Computed values

Compound; Case; Functional; Remark; Result
gas-phase reaction Hf(CH3O)3Cp + cyclo[OSiH2OSiH2OSiH2] → Hf(OSiH2OSiH2OSiH2OCH3)(CH3O)2Cp; "second reactant: a molecular model of a siloxane ring of three Si; surface modeled: silica"; ωB97M-V//ωB97X-D3(BJ); "not checked against measurements; the new group bends back onto the metal, which a surface may not allow; a species has a lower, rearranged form; the bond is only partly broken in the product"; reaction Gibbs free energy (T = 100 °C, p = 1 bar) 8.9 kJ mol⁻¹
gas-phase reaction Hf(CH3)2Cp2 + SiH3OH → Hf(OSiH3)(CH3)2Cp + CpH; "second reactant: a molecular model of a lone silanol, in its smallest model; surface modeled: silica"; ωB97M-V//ωB97X-D3(BJ); not checked against measurements; "reaction Gibbs free energy (T = 100 °C, p = 1 bar) -19.4 kJ mol⁻¹; reaction Gibbs free energy (T = 200 °C, p = 1 bar) -22.1 kJ mol⁻¹; reaction Gibbs free energy (T = 300 °C, p = 1 bar) -24.5 kJ mol⁻¹; reaction Gibbs free energy (T = 400 °C, p = 1 bar) -26.7 kJ mol⁻¹"